Calculated properties

Ni-Rh-Ir compound Ni$_2$Rh$_2$Ir (space group C2/m, no. 12); r2SCAN+rVV10; density 13.71 g/cm³; energy above competing phases 42 meV/atom; cohesive energy 5.79 eV/atom; states at Fermi level 1.22 per eV per atom
SrPbCu$_4$O$_4$ (strontium lead copper oxide) (space group P-1, no. 2); r2SCAN+U; computed band gap 2.07 eV
PtSe$_2$ (platinum selenide) (space group P6$_3$/m, no. 176); DFT-HSE06; computed least direct gap 0.69 eV; density 8.99 g/cm³; energy above competing phases 80 meV/atom [observed: PtSe2 (P-3m1): density = 9.53 g/cm³]
KNbSe$_2$ (potassium niobium selenide) (space group P6$_3$/mmc, no. 194); r2SCAN+rVV10; density 5.34 g/cm³; energy above competing phases 10 meV/atom; cohesive energy 4.47 eV/atom
CaPt3S4 (space group Pm-3n); DFT-r2SCAN; magnetic moment 0.00 μB/atom
AgCrP$_2$S$_6$ (space group R3, no. 146); DFT-r2SCAN; largest atomic moment 2.78 μB; magnetisation 0.17 T; lead of parallel spins over the best other order 1 meV per magnetic atom
Os-Ta-Al compound Os$_2$TaAl (space group Fm-3m, no. 225); r2SCAN+rVV10; density 16.61 g/cm³; energy above competing phases -187 meV/atom; cohesive energy 7.95 eV/atom; states at Fermi level 0.03 per eV per atom
Cs$_2$CdGeTe$_4$ (space group C2/c, no. 15); DFT-HSE06; computed least direct gap 1.31 eV
beta′-MoO$_3$; DFT-r2SCAN; electronic permittivity 5.48; lowest optical vibration at Γ 40 cm⁻¹; highest vibration at Γ, with the longitudinal shift 1028 cm⁻¹; mean frequency of the polar vibrations 76 cm⁻¹ [observed: MoO3 (Pnma): electronic permittivity = 5.31]
Ti6PbTe (space group Pm-3), (210) surface; r2SCAN+rVV10; surface energy 1.75 J/m2
Ti$_4$N$_3$ (titanium nitride) (space group C2/m, no. 12); r2SCAN with the coupling to phonons; Sommerfeld coefficient γ in r2SCAN 11.53 mJ/(mol K²)
Hg2WO4 (space group P21/c); DFT-HSE06; magnetic moment 0.00 μB/atom